With r2SCAN+rVV10, we obtain for BaCeAlS$_{4}$ (barium cerium aluminum sulfide) [P2$_{1}$/m] an electrons per atom (filled shells, S 3p) of 4.9 and a band centre from the valence band top (filled shells, S 3p) of -3.05 eV.
With r²SCAN, we obtain for InTa$_{3}$O$_{9}$ (indium tantalum oxide) [Pnma] an electrons per atom (filled shells, In 5s) of 0.5, a band centre from the valence band top (filled shells, In 5s) of -5.47 eV, an electrons per atom (filled shells, In 5p) of 0.6, a band centre from the valence band top (filled shells, In 5p) of -4.05 eV, an electrons per atom (filled shells, Ta 5d) of 2.3 and a band centre from the valence band top (filled shells, Ta 5d) of -4.52 eV.
With r²SCAN, we obtain for LiEu$_{2}$IrO$_{6}$ (lithium europium iridium oxide) [P2$_{1}$/c] an electrons per atom (filled shells, O 2p) of 4.8 and a band centre from the Fermi level (filled shells, O 2p) of -3.53 eV.
Calculations on MnNi3Ge2 [P63/mmc] with r²SCAN yield an electrons per atom (filled shells, Mn 3d) of 5.6, a band centre from the Fermi level (filled shells, Mn 3d) of -3.33 eV, an electrons per atom (filled shells, Ni 3d) of 8.9, a band centre from the Fermi level (filled shells, Ni 3d) of -2.41 eV, an electrons per atom (filled shells, Ge 4s) of 1.5 and a band centre from the Fermi level (filled shells, Ge 4s) of -9.90 eV.